| formula | system | functional | remark | result |
|---|---|---|---|---|
| abstraction Ga(CH3)3(g) + Br(g) → Ga(CH2)(CH3)2(g) + HBr(g) | - | transition-state theory with Eckart tunneling on PBE0-D3(BJ)//ωB97X-D3(BJ) | the pair may be trapped as a complex | log10 of the bimolecular rate constant in cm³/(molecule·s) at 100 °C (high-pressure limit) -15.6; log10 of the bimolecular rate constant in cm³/(molecule·s) at 200 °C (high-pressure limit) -14.5; log10 of the bimolecular rate constant in cm³/(molecule·s) at 300 °C (high-pressure limit) -13.8; log10 of the bimolecular rate constant in cm³/(molecule·s) at 400 °C (high-pressure limit) -13.2 |
| gas-phase proton-transfer reaction BBr(OCH3)2 + CH3OH → B(OCH3)3 + HBr | - | transition-state theory with Eckart tunneling on PW6B95-D3(BJ)//ωB97X-D3(BJ) | the same calculation in ωB97M-V missed its lab check on rates; overstated, as the saddle lies below the reactants | log10 of the bimolecular rate constant in cm³/(molecule·s) at 100 °C (high-pressure limit) -16.5; log10 of the bimolecular rate constant in cm³/(molecule·s) at 200 °C (high-pressure limit) -16.2; log10 of the bimolecular rate constant in cm³/(molecule·s) at 300 °C (high-pressure limit) -16.0; log10 of the bimolecular rate constant in cm³/(molecule·s) at 400 °C (high-pressure limit) -15.8 |
| gas-phase protolysis of SiF2(CH3)(N(CH3)2) by HF to SiF3N(CH3)2 + CH4 | - | transition-state theory with Eckart tunneling on PBE0-D3(BJ)//ωB97X-D3(BJ) | the same calculation in ωB97M-V missed its lab check on rates | log10 of the bimolecular rate constant in cm³/(molecule·s) at 100 °C (high-pressure limit) -31.5; log10 of the bimolecular rate constant in cm³/(molecule·s) at 200 °C (high-pressure limit) -27.8; log10 of the bimolecular rate constant in cm³/(molecule·s) at 300 °C (high-pressure limit) -25.4; log10 of the bimolecular rate constant in cm³/(molecule·s) at 400 °C (high-pressure limit) -23.7 |
| the gas-phase oxidative addition RhH(PF3)3 + NH3 → RhH2(NH2)(PF3)3 | - | transition-state theory with Eckart tunneling on PBE0-D3(BJ)//ωB97X-D3(BJ) | the same calculation in ωB97M-V missed its lab check on rates; in ωB97M-V at 300 °C it's limited by the product's own Gibbs energy, so only an upper bound; a species has a lower, rearranged form; needs a change of spin, so may be far slower; may be far slower at low pressure; a path in another spin may be far faster; a species is a high-lying triplet, not what would really form | log10 of the high-pressure-limit rate constant (cm³ molecule⁻¹ s⁻¹) for the singlet pathway at 100 °C -47.4; log10 of the high-pressure-limit rate constant (cm³ molecule⁻¹ s⁻¹) for the singlet pathway at 200 °C -39.7; log10 of the high-pressure-limit rate constant (cm³ molecule⁻¹ s⁻¹) for the singlet pathway at 300 °C -34.6; log10 of the high-pressure-limit rate constant (cm³ molecule⁻¹ s⁻¹) for the singlet pathway at 400 °C -31.0 |
| gas-phase Sn(N(CH3)2)4 + CH3OH → Sn(N(CH3)2)3(CH3O) + HN(CH3)2 | - | transition-state theory with Eckart tunneling on ωB97M-V//ωB97X-D3(BJ) | this method missed its lab check on rates; overstated, as the saddle lies below the reactants | log10 of the bimolecular rate constant in cm³/(molecule·s) at 100 °C (high-pressure limit) -14.0; log10 of the bimolecular rate constant in cm³/(molecule·s) at 200 °C (high-pressure limit) -14.0; log10 of the bimolecular rate constant in cm³/(molecule·s) at 300 °C (high-pressure limit) -14.0; log10 of the bimolecular rate constant in cm³/(molecule·s) at 400 °C (high-pressure limit) -13.9 |
| gas-phase protonolysis of the Rh–Cp bond in CpRh(C2H4)2 by CH3CH2OH, giving Rh(CH3CH2O)(C2H4)2 + CpH | - | transition-state theory with Eckart tunneling on r2SCAN-D4//ωB97X-D3(BJ) | the same calculation in ωB97M-V missed its lab check on rates | log10 of the bimolecular rate constant in cm³/(molecule·s) at 100 °C (high-pressure limit) -30.6; log10 of the bimolecular rate constant in cm³/(molecule·s) at 200 °C (high-pressure limit) -27.3; log10 of the bimolecular rate constant in cm³/(molecule·s) at 300 °C (high-pressure limit) -25.3; log10 of the bimolecular rate constant in cm³/(molecule·s) at 400 °C (high-pressure limit) -23.8 |
| gas-phase proton-transfer reaction Al(C2H5)F2 + HF → AlF3 + C2H6 | - | transition-state theory with Eckart tunneling on PBE0-D3(BJ)//ωB97X-D3(BJ) | the same calculation in ωB97M-V missed its lab check on rates; overstated, as the saddle lies below the reactants | log10 of the bimolecular rate constant in cm³/(molecule·s) at 100 °C (high-pressure limit) -10.0; log10 of the bimolecular rate constant in cm³/(molecule·s) at 200 °C (high-pressure limit) -10.6; log10 of the bimolecular rate constant in cm³/(molecule·s) at 300 °C (high-pressure limit) -11.0; log10 of the bimolecular rate constant in cm³/(molecule·s) at 400 °C (high-pressure limit) -11.3 |
| gas-phase reaction between SiCl(CH3)3 and CH3 yielding SiCl(CH2)(CH3)2 and CH4 by abstraction | - | transition-state theory with Eckart tunneling on r2SCAN-D4//ωB97X-D3(BJ) | - | log10 of the bimolecular rate constant in cm³/(molecule·s) at 100 °C (high-pressure limit) -17.1; log10 of the bimolecular rate constant in cm³/(molecule·s) at 200 °C (high-pressure limit) -16.3; log10 of the bimolecular rate constant in cm³/(molecule·s) at 300 °C (high-pressure limit) -15.7; log10 of the bimolecular rate constant in cm³/(molecule·s) at 400 °C (high-pressure limit) -15.3 |
| gas-phase proton-transfer reaction In(CH3)3 + PH3 → In(CH3)2(PH2) + CH4 | - | transition-state theory with Eckart tunneling on ωB97M-V//ωB97X-D3(BJ) | this method missed its lab check on rates | log10 of the bimolecular rate constant in cm³/(molecule·s) at 100 °C (high-pressure limit) -30.0; log10 of the bimolecular rate constant in cm³/(molecule·s) at 200 °C (high-pressure limit) -26.7; log10 of the bimolecular rate constant in cm³/(molecule·s) at 300 °C (high-pressure limit) -24.4; log10 of the bimolecular rate constant in cm³/(molecule·s) at 400 °C (high-pressure limit) -22.8 |
| gas-phase proton-transfer reaction Al(C2H5)2F + HF → Al(C2H5)F2 + C2H6 | - | transition-state theory with Eckart tunneling on PW6B95-D3(BJ)//ωB97X-D3(BJ) | the same calculation in ωB97M-V missed its lab check on rates; overstated, as the saddle lies below the reactants | log10 of the bimolecular rate constant in cm³/(molecule·s) at 100 °C (high-pressure limit) -10.7; log10 of the bimolecular rate constant in cm³/(molecule·s) at 200 °C (high-pressure limit) -11.2; log10 of the bimolecular rate constant in cm³/(molecule·s) at 300 °C (high-pressure limit) -11.6; log10 of the bimolecular rate constant in cm³/(molecule·s) at 400 °C (high-pressure limit) -11.8 |
| the gas-phase protolysis Sc(Me-amd)Cp2 + CH3OH → Sc(Me-amd)(CH3O)Cp + CpH | Me-amd: N,N'-dimethylacetamidinate | transition-state theory with Eckart tunneling on PBE0-D3(BJ)//ωB97X-D3(BJ) | the same calculation in ωB97M-V missed its lab check on rates | log10 of the bimolecular rate constant in cm³/(molecule·s) at 100 °C (high-pressure limit) -20.4; log10 of the bimolecular rate constant in cm³/(molecule·s) at 200 °C (high-pressure limit) -19.3; log10 of the bimolecular rate constant in cm³/(molecule·s) at 300 °C (high-pressure limit) -18.6; log10 of the bimolecular rate constant in cm³/(molecule·s) at 400 °C (high-pressure limit) -18.0 |
| the gas-phase insertion Nb(CH3)3Cl2 + SiF2 → Nb(SiF2CH3)(CH3)2Cl2 | - | transition-state theory with Eckart tunneling on r2SCAN-D4//ωB97X-D3(BJ) | the same calculation in ωB97M-V missed its lab check on rates; overstated, as the saddle lies below the reactants; may be far slower at low pressure | log10 of the bimolecular rate constant in cm³/(molecule·s) at 100 °C (high-pressure limit) -12.9; log10 of the bimolecular rate constant in cm³/(molecule·s) at 200 °C (high-pressure limit) -13.0; log10 of the bimolecular rate constant in cm³/(molecule·s) at 300 °C (high-pressure limit) -13.1; log10 of the bimolecular rate constant in cm³/(molecule·s) at 400 °C (high-pressure limit) -13.1 |
| gas-phase proton-transfer reaction Ru(OH)2F3 + H2O → Ru(OH)3F2 + HF | - | transition-state theory with Eckart tunneling on ωB97M-V//ωB97X-D3(BJ) | this method missed its lab check on rates | log10 of the bimolecular rate constant in cm³/(molecule·s) at 100 °C (high-pressure limit) -14.7; log10 of the bimolecular rate constant in cm³/(molecule·s) at 200 °C (high-pressure limit) -14.5; log10 of the bimolecular rate constant in cm³/(molecule·s) at 300 °C (high-pressure limit) -14.3; log10 of the bimolecular rate constant in cm³/(molecule·s) at 400 °C (high-pressure limit) -14.2 |
| formation of CuH(GeH3)Cl from CuCl and GeH4 by gas-phase oxidative addition | - | transition-state theory with Eckart tunneling on CCSD(T)//ωB97X-D3(BJ) | the same calculation in ωB97M-V missed its lab check on rates; a large T1 diagnostic; needs a change of spin, so may be far slower; may be far slower at low pressure; a path in another spin may be far faster; its basis overbinds saddles with such heavy atoms, so the barrier is probably too low | decadic logarithm of the infinite-pressure rate coefficient in cm³ s⁻¹ molecule⁻¹ for the triplet route at 100 °C -47.1; decadic logarithm of the infinite-pressure rate coefficient in cm³ s⁻¹ molecule⁻¹ for the triplet route at 200 °C -39.4; decadic logarithm of the infinite-pressure rate coefficient in cm³ s⁻¹ molecule⁻¹ for the triplet route at 300 °C -34.3; decadic logarithm of the infinite-pressure rate coefficient in cm³ s⁻¹ molecule⁻¹ for the triplet route at 400 °C -30.7 |
| gas-phase ligand-exchange reaction SnCl4 + SiH(CH3)3 → SnHCl3 + SiCl(CH3)3 | - | transition-state theory with Eckart tunneling on CCSD(T)//ωB97X-D3(BJ) | not checked against measurements; its basis overbinds saddles with such heavy atoms, so the barrier is probably too low | log10 of the bimolecular rate constant in cm³/(molecule·s) at 100 °C (high-pressure limit) -31.0; log10 of the bimolecular rate constant in cm³/(molecule·s) at 200 °C (high-pressure limit) -27.5; log10 of the bimolecular rate constant in cm³/(molecule·s) at 300 °C (high-pressure limit) -25.2; log10 of the bimolecular rate constant in cm³/(molecule·s) at 400 °C (high-pressure limit) -23.5 |
| formation of IrH(CH2CHCH2)(CH3)(CO)2 from Ir(CH2CHCH2)(CO)2 and CH4 by gas-phase oxidative addition | - | transition-state theory with Eckart tunneling on CCSD(T)//ωB97X-D3(BJ) | the same calculation in ωB97M-V missed its lab check on rates; may be far slower at low pressure; its basis overbinds saddles with such heavy atoms, so the barrier is probably too low | log10 of the bimolecular rate constant in cm³/(molecule·s) at 100 °C (high-pressure limit) -31.1; log10 of the bimolecular rate constant in cm³/(molecule·s) at 200 °C (high-pressure limit) -27.3; log10 of the bimolecular rate constant in cm³/(molecule·s) at 300 °C (high-pressure limit) -24.7; log10 of the bimolecular rate constant in cm³/(molecule·s) at 400 °C (high-pressure limit) -22.9 |
| gas-phase ligand-exchange reaction RuCl4 + AlI3 → RuCl3I + AlClI2 | - | transition-state theory with Eckart tunneling on PBE0-D3(BJ)//ωB97X-D3(BJ) | not checked against measurements; in ωB97M-V at 300 °C it's limited by collisions, so only an upper bound; a ground state's spin is unsure; overstated, as the saddle lies below the reactants | log10 of the bimolecular rate constant in cm³/(molecule·s) at 100 °C (high-pressure limit) -9.7; log10 of the bimolecular rate constant in cm³/(molecule·s) at 200 °C (high-pressure limit) -9.7; log10 of the bimolecular rate constant in cm³/(molecule·s) at 300 °C (high-pressure limit) -9.7; log10 of the bimolecular rate constant in cm³/(molecule·s) at 400 °C (high-pressure limit) -9.6 |
| gas-phase proton-transfer reaction IrF6 + H2O2 → Ir(OOH)F5 + HF | - | transition-state theory with Eckart tunneling on ωB97M-V//ωB97X-D3(BJ) | this method missed its lab check on rates; needs a change of spin, so may be far slower; overstated, as the saddle lies below the reactants; strong spin-orbit coupling is left out | log₁₀(k_∞/cm³ molecule⁻¹ s⁻¹) at 100 °C for the quartet pathway -11.3; log₁₀(k_∞/cm³ molecule⁻¹ s⁻¹) at 200 °C for the quartet pathway -11.5; log₁₀(k_∞/cm³ molecule⁻¹ s⁻¹) at 300 °C for the quartet pathway -11.6; log₁₀(k_∞/cm³ molecule⁻¹ s⁻¹) at 400 °C for the quartet pathway -11.6 |
| the gas-phase protolysis MoHCl4 + H2 → MoH2Cl3 + HCl | - | transition-state theory with Eckart tunneling on PW6B95-D3(BJ)//ωB97X-D3(BJ) | the same calculation in ωB97M-V missed its lab check on rates; a lower saddle may exist | log10 of the bimolecular rate constant in cm³/(molecule·s) at 100 °C (high-pressure limit) -26.0; log10 of the bimolecular rate constant in cm³/(molecule·s) at 200 °C (high-pressure limit) -23.0; log10 of the bimolecular rate constant in cm³/(molecule·s) at 300 °C (high-pressure limit) -21.1; log10 of the bimolecular rate constant in cm³/(molecule·s) at 400 °C (high-pressure limit) -19.7 |
| gas-phase protolysis TiHCpCl2 + H2 → TiH2CpCl + HCl | - | transition-state theory with Eckart tunneling on CCSD(T)//ωB97X-D3(BJ) | the same calculation in ωB97M-V missed its lab check on rates; its basis overbinds saddles with such heavy atoms, so the barrier is probably too low | log10 of the bimolecular rate constant in cm³/(molecule·s) at 100 °C (high-pressure limit) -35.9; log10 of the bimolecular rate constant in cm³/(molecule·s) at 200 °C (high-pressure limit) -30.7; log10 of the bimolecular rate constant in cm³/(molecule·s) at 300 °C (high-pressure limit) -27.3; log10 of the bimolecular rate constant in cm³/(molecule·s) at 400 °C (high-pressure limit) -24.9 |
| gas-phase protolysis RuCp2 + CH3C(O)OH → Ru(CH3C(O)O)Cp + CpH | - | transition-state theory with Eckart tunneling on PBE0-D3(BJ)//ωB97X-D3(BJ) | the same calculation in ωB97M-V missed its lab check on rates | log10 of the bimolecular rate constant in cm³/(molecule·s) at 100 °C (high-pressure limit) -41.6; log10 of the bimolecular rate constant in cm³/(molecule·s) at 200 °C (high-pressure limit) -35.7; log10 of the bimolecular rate constant in cm³/(molecule·s) at 300 °C (high-pressure limit) -31.9; log10 of the bimolecular rate constant in cm³/(molecule·s) at 400 °C (high-pressure limit) -29.2 |
| gas-phase reaction Ni(dmap)2 + OH → Ni(CH3N(CH2)CH2CH(CH3)O)(dmap) + H2O | dmap: 1-dimethylamino-2-propoxide | transition-state theory with Eckart tunneling on PBE0-D3(BJ)//ωB97X-D3(BJ) (ωB97X-V for some structures) | not checked against measurements; overstated, as the saddle lies below the reactants | log10 of the bimolecular rate constant in cm³/(molecule·s) at 100 °C (high-pressure limit) -9.3; log10 of the bimolecular rate constant in cm³/(molecule·s) at 200 °C (high-pressure limit) -9.2; log10 of the bimolecular rate constant in cm³/(molecule·s) at 300 °C (high-pressure limit) -9.2; log10 of the bimolecular rate constant in cm³/(molecule·s) at 400 °C (high-pressure limit) -9.3 |
| gas-phase protolysis MoH2(EtCp)2 + CH3OH → MoH(CH3O)(EtCp)2 + H2 | - | transition-state theory with Eckart tunneling on ωB97M-V//ωB97X-D3(BJ) | this method missed its lab check on rates | log10 of the bimolecular rate constant in cm³/(molecule·s) at 100 °C (high-pressure limit) -46.2; log10 of the bimolecular rate constant in cm³/(molecule·s) at 200 °C (high-pressure limit) -39.6; log10 of the bimolecular rate constant in cm³/(molecule·s) at 300 °C (high-pressure limit) -35.2; log10 of the bimolecular rate constant in cm³/(molecule·s) at 400 °C (high-pressure limit) -32.1 |
| the gas-phase abstraction Ti(N(CH3)2)2Cl2 + SiCl3 → Ti(N(CH3)2)2Cl + SiCl4 | - | transition-state theory with Eckart tunneling on ωB97M-V//ωB97X-D3(BJ) | not checked against measurements; overstated, as the saddle lies below the reactants | log10 of the bimolecular rate constant in cm³/(molecule·s) at 100 °C (high-pressure limit) -15.5; log10 of the bimolecular rate constant in cm³/(molecule·s) at 200 °C (high-pressure limit) -15.7; log10 of the bimolecular rate constant in cm³/(molecule·s) at 300 °C (high-pressure limit) -15.8; log10 of the bimolecular rate constant in cm³/(molecule·s) at 400 °C (high-pressure limit) -15.8 |
| gas-phase protolysis TiH(CH3)Cp2 + H2 → TiH2Cp2 + CH4 | - | transition-state theory with Eckart tunneling on r2SCAN-D4//ωB97X-D3(BJ) | the same calculation in ωB97M-V missed its lab check on rates; part of the path wasn't followed, so the barrier may be higher | log10 of the bimolecular rate constant in cm³/(molecule·s) at 100 °C (high-pressure limit) -17.2; log10 of the bimolecular rate constant in cm³/(molecule·s) at 200 °C (high-pressure limit) -16.5; log10 of the bimolecular rate constant in cm³/(molecule·s) at 300 °C (high-pressure limit) -16.0; log10 of the bimolecular rate constant in cm³/(molecule·s) at 400 °C (high-pressure limit) -15.6 |
| the gas-phase ligand exchange RuH(O)F3 + SiH4 → RuH2(O)F2 + SiH3F | - | transition-state theory with Eckart tunneling on r2SCAN-D4//ωB97X-D3(BJ) | not checked against measurements; a species has a lower, rearranged form | log10 of the bimolecular rate constant in cm³/(molecule·s) at 100 °C (high-pressure limit) -20.6; log10 of the bimolecular rate constant in cm³/(molecule·s) at 200 °C (high-pressure limit) -19.1; log10 of the bimolecular rate constant in cm³/(molecule·s) at 300 °C (high-pressure limit) -18.1; log10 of the bimolecular rate constant in cm³/(molecule·s) at 400 °C (high-pressure limit) -17.3 |
| gas-phase protolysis TaH3Cp2 + CH3C(O)OH → TaH3(CH3C(O)O)Cp + CpH | - | transition-state theory with Eckart tunneling on ωB97M-V//ωB97X-D3(BJ) | this method missed its lab check on rates; part of the path wasn't followed, so the barrier may be higher | log10 of the bimolecular rate constant in cm³/(molecule·s) at 100 °C (high-pressure limit) -35.8; log10 of the bimolecular rate constant in cm³/(molecule·s) at 200 °C (high-pressure limit) -31.4; log10 of the bimolecular rate constant in cm³/(molecule·s) at 300 °C (high-pressure limit) -28.4; log10 of the bimolecular rate constant in cm³/(molecule·s) at 400 °C (high-pressure limit) -26.3 |
| gas-phase proton-transfer reaction Rh(CH3O)2Cl + CH3OH → Rh(CH3O)3 + HCl | - | transition-state theory with Eckart tunneling on r2SCAN-D4//ωB97X-D3(BJ) | the same calculation in ωB97M-V missed its lab check on rates | log10 of the bimolecular rate constant in cm³/(molecule·s) at 100 °C (high-pressure limit) -20.1; log10 of the bimolecular rate constant in cm³/(molecule·s) at 200 °C (high-pressure limit) -18.9; log10 of the bimolecular rate constant in cm³/(molecule·s) at 300 °C (high-pressure limit) -18.1; log10 of the bimolecular rate constant in cm³/(molecule·s) at 400 °C (high-pressure limit) -17.5 |
| gas-phase abstraction Ru(acac)2(CO)2 + OH → Ru(CH3C(O)CHC(CH2)O)(acac)(CO)2 + H2O | acac: acetylacetonate | transition-state theory with Eckart tunneling on ωB97M-V//ωB97X-D3(BJ) | not checked against measurements; overstated, as the saddle lies below the reactants | log10 of the bimolecular rate constant in cm³/(molecule·s) at 100 °C (high-pressure limit) -12.8; log10 of the bimolecular rate constant in cm³/(molecule·s) at 200 °C (high-pressure limit) -12.9; log10 of the bimolecular rate constant in cm³/(molecule·s) at 300 °C (high-pressure limit) -13.0; log10 of the bimolecular rate constant in cm³/(molecule·s) at 400 °C (high-pressure limit) -13.0 |